First-principles data

bare rutile TiO2(110), ordered monolayer of the thiol C8H18S (R-SH → RS* + H*, R = octyl, H* on a surface anion), grafting density 3.49 molecules/nm², 2 per simulation cell | rev-vdW-DF2 (remark: this kind of calculation missed its lab check; sensitive to the slab's thickness; such tilts were far too large; protons moved, so the layer isn't quite the equation's product) | mean tilt angle θ of the tails relative to the surface normal 55.5 °
pristine (001) facet of monoclinic-phase HfO2, ordered monolayer of the phosphonic acid C6H7O3P (R-PO(OH)2 → RPO3H* + H*, R = phenyl, H* on a surface anion), grafting density 3.79 molecules/nm², 2 per simulation cell | rev-vdW-DF2 (remark: this kind of calculation missed its lab check; such tilts were far too large; includes a rearrangement of the surface) | mean tilt angle θ of the tails relative to the surface normal 38.5 °
clean tantalum (110) surface, ordered monolayer of the thiol C4H10S (R-SH → RS* + ½ H2, R = butyl), grafting density 3.72 molecules/nm², 2 per simulation cell | rev-vdW-DF2 (remark: this kind of calculation missed its lab check; such tilts were far too large) | mean tilt angle θ of the tails relative to the surface normal 47 °
clean molybdenum (110) surface, ordered monolayer of the phosphonic acid C12H11O3P (R-PO(OH)2 → RPO3H* + ½ H2, R = biphenyl-4-yl), grafting density 4.09 molecules/nm², 2 per simulation cell | rev-vdW-DF2 (remark: this kind of calculation missed its lab check; such tilts were far too large) | mean tilt angle θ of the tails relative to the surface normal 12.5 °
clean copper (111) surface, ordered monolayer of the thiol C6H5F9S (R-SH → RS* + ½ H2, R = 1H,1H,2H,2H-perfluorohexyl), grafting density 3.64 molecules/nm², 2 per simulation cell | rev-vdW-DF2 (remark: this kind of calculation missed its lab check; without the metal adatoms that real thiolates bind; such tilts were far too large) | mean tilt angle θ of the tails relative to the surface normal 35.5 °
hydroxylated α-Al2O3(0001), with 15.3 bridging OH per nm², ordered monolayer of the aminosilane C12H29NSi (O-H* + R-SiMe2(NMe2) → O-SiMe2R* + HNMe2, R = octyl), 2.56 molecules per nm², 2 per cell | rev-vdW-DF2 (remark: this kind of calculation missed its lab check; such tilts were far too large) | mean tilt angle θ of the tails relative to the surface normal 36 °
bare Ru(0001), ordered monolayer of the phosphonic acid C12H11O3P (R-PO(OH)2 → RPO3H* + ½ H2, R = biphenyl-4-yl), 3.97 molecules per nm², 2 per cell | rev-vdW-DF2 (remark: this kind of calculation missed its lab check; such tilts were far too large) | mean tilt angle θ of the tails relative to the surface normal 12.5 °
Si(111), with one H on each top Si atom, ordered monolayer of the alkyne C10H18 (Si-H* + R-C≡CH → Si-CH=CHR*, R = octyl), 5.21 molecules per nm², 2 per cell | rev-vdW-DF2 (remark: this kind of calculation missed its lab check; such tilts were far too large) | mean tilt angle θ of the tails relative to the surface normal 40.5 °
β-Si3N4(0001) with 6.0 OH and 6.0 NH per nm², ordered monolayer of the silanetriol C6H8O3Si (O-H* + R-Si(OH)3 → O-Si(OH)2R* + H2O, R = phenyl), 4 molecules per nm², 2 per cell | rev-vdW-DF2 (remark: this kind of calculation missed its lab check; such tilts were far too large; the silanes aren't cross-linked) | mean tilt angle θ of the tails relative to the surface normal 27 °
pristine (001) facet of monoclinic-phase WO3, ordered monolayer of the thiol C12H10S (R-SH → RS* + H*, R = biphenyl-4-yl, H* on a surface anion), grafting density 3.69 molecules/nm², 2 per simulation cell | rev-vdW-DF2 (remark: this kind of calculation missed its lab check; such tilts were far too large; protons moved, so the layer isn't quite the equation's product) | mean tilt angle θ of the tails relative to the surface normal 30 °
bare monoclinic ZrO2(-111), ordered monolayer of the carboxylic acid C5H10O2 (R-COOH → RCOO* + H*, R = butyl, H* on a surface anion), 4.51 molecules per nm², 2 per cell | rev-vdW-DF2 (remark: this kind of calculation missed its lab check; such tilts were far too large) | mean tilt angle θ of the tails relative to the surface normal 24 °